First-principles data

- amorphous SiO2 with 4.1 F/nm², etch step (*O)2SiF2 + F(g) → (*O)SiF3 + *O• (F• breaking the Si-O back bond, from the Si side), one Si at the site coordinated before the step to F at 1.56 and 1.58 Å and O at 1.60 and 1.61 Å, 1.45 nm² simulation cell: HSE06-D3(BJ)//r²SCAN+rVV10 with a ωB97M-V cluster correction (remark: r2SCAN+rVV10 missed its lab check on barriers; one patch of a glass that a learned potential made; one site of one small amorphous model; semilocal DFT tends to lower or remove radicals' barriers; the surface is metastable, as it has a lower form) intrinsic activation energy (relative to the adsorbed reactant) 0.22 eV, energy of the TS referenced to the separated reactants 0.11 eV, energy barrier for the back reaction 0.46 eV, overall barrier (largest rise from any state to a later one) 0.22 eV